First-principles data

Within PBEsol ΔSCF on r2SCAN+rVV10 geometries, a surface Al atom (bonded to 3 N, and to N of the adsorbate; level with the adsorbate-free surface's top heavy atom) beside reacted SiH3(NiPr2) (split into C6H16NSi (on Al and N) and H (on Al)) on clean AlN(10-10) (θ = 1.08 nm⁻²) (remark: its lab check passed, but had no case like this; its calibration, in a metal, may not carry over; other products may be lower) is found to have an EB(Al 2p3/2) (adsorbate-free surface E_vac = 0, calibrated to one experimental line) of 77.82 eV.